1. GaN (gallium mononitride), Ti_Ga, net spin 0 μB at charge +1 and 1 μB at charge 0: DD-r2SCAN + one-dimensional multiphonon theory with HSE06 coupling (remark: other routes probably dominate; depends on where the coupling is taken; such values missed their lab check badly, and real capture can be far faster) electron trapping cross-section at 300 K, direct multiphonon mechanism, trap charge +1 before capture 2.1e-17 cm²
2. corundum (aluminum(III) oxide), C_i, net spin 0 μB at charge 0 and 1 μB at charge -1: HISS + one-dimensional multiphonon theory with HSE06 coupling (remark: a lower electronic state was found; depends on where the coupling is taken; such values missed their lab check badly, and real capture can be far faster) electron trapping cross-section at 300 K, direct multiphonon mechanism, trap charge 0 before capture 4.7e-21 cm²
3. Si (elemental silicon), v_Si-Bi_Si complex, net spin 1 μB at charge 0 and 2 μB at charge -1: r2SCAN + one-dimensional multiphonon theory with HSE06 coupling (remark: the spin is unsure; may be a broken-symmetry spin state; from an extrapolated curve; other routes probably dominate; such values missed their lab check badly, and real capture can be far faster) direct multiphonon-emission cross section for valence-band hole capture at 300 K, q = -1 6.5e-22 cm²
4. 4H-carborundum, S_Si, on the quasi-cubic site of Si, net spin 0 μB at charge +2 and 1 μB at charge +1: r2SCAN + one-dimensional multiphonon theory with HSE06 coupling (remark: the same atoms are lower as another defect; the carrier changes its orbital on the way; such values missed their lab check badly, and real capture can be far faster) direct multiphonon-emission cross section for valence-band hole capture at 300 K, q = +1 2.7e-19 cm²
5. InGaZnO4 (indium gallium zinc oxide) [P2/m], F_i, with its cations ordered, net spin 1 μB at charge 0 and 0 μB at charge -1: DD-r2SCAN + one-dimensional multiphonon theory with HSE06 coupling (remark: the carrier changes its orbital on the way; one vibration describes it poorly; from an extrapolated curve; other routes probably dominate; such values missed their lab check badly, and real capture can be far faster) direct multiphonon-emission cross section for valence-band hole capture at 300 K, q = -1 1.3e-14 cm²
6. monoclinic HfO2 [P21/c], Fe on Hf's site, net spin 4 μB at charge 0 and 5 μB at charge -1: DD-r2SCAN + one-dimensional multiphonon theory with HSE06 coupling (remark: the spin is unsure; the host also self-traps holes; from an extrapolated curve; near or past the s-wave limit, so it only shows fast capture; such values missed their lab check badly, and real capture can be far faster) direct multiphonon-emission cross section for valence-band hole capture at 300 K, q = -1 4.4e-14 cm²
7. α-quartz silicon(IV) oxide [P3_221], C_O, net spin 1 μB at charge +1 and 2 μB at charge 0, in a metastable form at charge 0: r2SCAN + one-dimensional multiphonon theory with HSE06 coupling (remark: one charge is never the lowest (negative U); one vibration describes it poorly; from an extrapolated curve; near or past the s-wave limit, so it only shows fast capture; such values missed their lab check badly, and real capture can be far faster) electron trapping cross-section at 300 K, direct multiphonon mechanism, trap charge +1 before capture 3.2e-13 cm²
8. beta-Ga2O3 [C2/m], As on O's site, on the O site with 3 Ga neighbours at a mean 1.91 Å, net spin 0 μB at charge +3 and 1 μB at charge +2, in a metastable form at charge +3: HISS + one-dimensional multiphonon theory with HSE06 coupling (remark: it has rearranged away from the named sites; one charge is never the lowest (negative U); the carrier changes its orbital on the way; from an extrapolated curve; near or past the s-wave limit, so it only shows fast capture; such values missed their lab check badly, and real capture can be far faster) electron trapping cross-section at 300 K, direct multiphonon mechanism, trap charge +3 before capture 2.4e-13 cm²
9. beta-Si3N4 [P63/m], O on N's site, on the N site with 3 Si neighbours at a mean 1.73 Å, net spin 0 μB at charge +1 and 1 μB at charge 0: DD-r2SCAN + one-dimensional multiphonon theory with HSE06 coupling (remark: one charge is never the lowest (negative U); one vibration describes it poorly; such values missed their lab check badly, and real capture can be far faster) direct multiphonon-emission cross section for valence-band hole capture at 300 K, q = 0 8.3e-24 cm²
10. Ge (germanium), Cu_Ge, net spin 2 μB at charge -1 and 1 μB at charge -2: r2SCAN + one-dimensional multiphonon theory with HSE06 coupling (remark: the spin is unsure; depends on the cell's size; the carrier changes its orbital on the way; from an extrapolated curve; other routes probably dominate; such values missed their lab check badly, and real capture can be far faster) electron trapping cross-section at 300 K, direct multiphonon mechanism, trap charge -1 before capture 1.4e-18 cm²
11. m-zirconium(IV) oxide, Rh_Zr, net spin 0 μB at charge -1 and 1 μB at charge -2: r2SCAN + one-dimensional multiphonon theory with HSE06 coupling (remark: one charge is never the lowest (negative U); the carrier changes its orbital on the way; from an extrapolated curve; such values missed their lab check badly, and real capture can be far faster) electron trapping cross-section at 300 K, direct multiphonon mechanism, trap charge -1 before capture 3.9e-17 cm²
12. cubic diindium trioxide, v_O-v_O complex, net spin 1 μB at charge +3 and 0 μB at charge +2, in a metastable form at charge +3: HISS + one-dimensional multiphonon theory with HSE06 coupling (remark: one charge is never the lowest (negative U); the pair isn't bound at some charges; from an extrapolated curve; such values missed their lab check badly, and real capture can be far faster) electron trapping cross-section at 300 K, direct multiphonon mechanism, trap charge +3 before capture 4.5e-16 cm²
13. GaAs (gallium monoarsenide), Ni_Ga, net spin 2 μB at charge -1 and 1 μB at charge -2: HSE06 + one-dimensional multiphonon theory (remark: other routes probably dominate; such values missed their lab check badly, and real capture can be far faster) electron trapping cross-section at 300 K, direct multiphonon mechanism, trap charge -1 before capture 5.6e-20 cm², electron trapping cross-section at 150 K, direct multiphonon mechanism, trap charge -1 before capture 5.8e-20 cm², electron trapping cross-section at 450 K, direct multiphonon mechanism, trap charge -1 before capture 5e-20 cm², direct multiphonon electron capture coefficient at 300 K for the defect in charge state -1 2.7e-12 cm³/s, Ea of the electron capture cross section around 300 K, defect initially in charge state -1 -0.01 eV
14. CuAu-I ordered InGaAs2 [P-4m2], Ir on Ga's site, net spin 0 μB at charge +2 and 1 μB at charge +1: DD-r2SCAN + one-dimensional multiphonon theory with HSE06 coupling (remark: such values missed their lab check badly, and real capture can be far faster) direct multiphonon-emission cross section for valence-band hole capture at 300 K, q = +1 3.8e-15 cm²
15. zinc-blende InP [F-43m], vacancy of In, net spin 2 μB at charge -1 and 1 μB at charge -2: HISS + one-dimensional multiphonon theory with HSE06 coupling (remark: the same atoms are lower as another defect; the spin is unsure; the carrier changes its orbital on the way; from an extrapolated curve; such values missed their lab check badly, and real capture can be far faster) electron trapping cross-section at 300 K, direct multiphonon mechanism, trap charge -1 before capture 8.7e-18 cm²